First-principles data

1. reaction Ru(cymene)(chd)* + O* → Ru(cyclo[C(CH(CH2)(CH3))CHCHC(CH3)CHCH])(chd)* + OH* on Ru(10-15), chd: 1,3-cyclohexadiene, cymene: p-cymene: r2SCAN+rVV10//rev-vdW-DF2 (remark: this method puts whole depositions too far uphill) reaction energy for separately adsorbed reactants and products 0.42 eV
2. SiH3SiH* dissociation to SiH3* + SiH* on Mo5Si3(110)-Si: RPBE//rev-vdW-DF2 (remark: not checked against measurements) reaction energy for separately adsorbed reactants and products -0.50 eV
3. clean AlN(11-20), reaction Ga (adatom) + Al (top layer) → Ga (top layer) + Al (adatom) (an adatom's exchange into the top layer), 1.07 nm² cell: rev-vdW-DF2//r2SCAN+rVV10 (remark: not checked against measurements) reaction energy ΔE 1.81 eV
4. the reaction IrCl(CO)3* + Al* → Ir(CO)3* + AlCl* on Al/Ir-terminated IrAl(110): r2SCAN+rVV10//rev-vdW-DF2 (remark: this method puts whole depositions too far uphill) reaction energy for separately adsorbed reactants and products -1.69 eV
5. bare (111) face of copper, reaction EtI → I* + C2H5* (EtI = iodoethane), A = 0.88 nm² per cell: optB88-vdW//r2SCAN+rVV10 (remark: not checked against measurements) energy change of reaction from isolated reactants to adsorbed products -1.28 eV
6. Si0.5Ge0.5(100) (2×1) reconstruction with one Cl on each atom of the dimers, etch step (*Si)2(*SiCl)GeCl + H(g) → (*Si)2GeHCl + *SiCl• (H• breaking the Ge-Si dimer bond, from the Ge side), Ge site, starting bonds (Å): Cl 2.16, Si 2.40, Si 2.41, Si 2.46, cell 1.22 nm²: r2SCAN+rVV10 (remark: not checked against measurements; one random arrangement of the alloy; other bonds change too) reaction energy from the separated reactants to the product -1.56 eV
7. amorphous ZrO2, reaction Zr-O + HCl → Zr-Cl + H-O of one molecule with one Zr-O bond, at one 2.05 Å bond picked as typical, with the attacked Zr bonded to 7 O, and the leaving O to 3 Zr at angles of 98° and 140° to the bond: PBE0-D3(BJ) on r2SCAN+rVV10 geometries (remark: the same calculation in r2SCAN+rVV10 missed its lab check on reaction energies; a learned potential made the glass; other bonds change too; the search is unsure in glasses with a metal; the molecule falls apart with no barrier; the attacked bond doesn't fully break; includes a lasting rearrangement of the glass) energy of the product minus that of the free molecule plus the empty glass 0.99 eV
8. Cl loss from SiCl3CH3* to give SiCl2CH3* and Cl* on the Si-terminated (210) facet of HfSi (axis convention b < c < a): rev-vdW-DF2 (remark: not checked against measurements) reaction energy for separately adsorbed reactants and products -1.87 eV